First-principles data

silver chloride (space group F-43m) by r2SCAN => highest phonon frequency at q = 0 for the cell used in the calculation 199.9 cm^-1
W2CrMoO12 (space group Imm2) by PET-OMat-S (machine-learned potential) => highest phonon frequency at q = 0 for the cell used in the calculation 997.9 cm^-1